r2SCAN predicts that the vacancy-C pair (Vac_O–C_Al) in alpha-aluminum(III) oxide in R3̄c (total magnetic moment 2 μB for q = -1 and 1 μB for q = -2) (remark: the same atoms are lower as another defect; it has rearranged away from the named sites; such barriers missed their lab check, and real ones can be far lower) has a classical capture barrier from the configuration-coordinate curves (electron capture at charge -1) of 0.33 eV, a Marcus capture barrier (electron capture at charge -1) of 0.34 eV and a Marcus capture barrier (hole capture at charge -2) of 0.62 eV.
HSE06 predicts that a Pb dopant on a Ga site (Pb_Ga) in monoclinic gallium sesquioxide (gallium site having 6 oxygen neighbours, mean distance 2.00 Å, excess of spin-up over spin-down worth 0 μB at charge +1 and 1 μB at charge 0) (remark: one charge is never the lowest (negative U); the host also self-traps holes; such barriers missed their lab check, and real ones can be far lower) has a classical capture barrier from the configuration-coordinate curves (hole capture at charge 0) of 1.08 eV.
r2SCAN gives a N dopant on an O site (N_O) in bixbyite diindium trioxide (total magnetic moment 2 μB for q = +3 and 1 μB for q = +2) (remark: from an extrapolated curve; such barriers missed their lab check, and real ones can be far lower) a classical capture barrier from the configuration-coordinate curves (electron capture at charge +3) of 0.00 eV and a Marcus capture barrier (electron capture at charge +3) of 0.00 eV.
HISS predicts that the Zr-Zr pair (Zr_Hf–Zr_Hf) in baddeleyite-type hafnium(IV) oxide (total magnetic moment 0 μB for q = 0 and 1 μB for q = -1) (remark: such barriers missed their lab check, and real ones can be far lower) has a classical capture barrier from the configuration-coordinate curves (electron capture at charge 0) of 0.08 eV.
DD-r2SCAN gives the Se-Pt pair (Se_Si–Pt_Si) in elemental silicon (total magnetic moment 0 μB for q = +2 and 1 μB for q = +1) (remark: from an extrapolated curve; such barriers missed their lab check, and real ones can be far lower) a classical capture barrier from the configuration-coordinate curves (electron capture at charge +2) of 1.21 eV.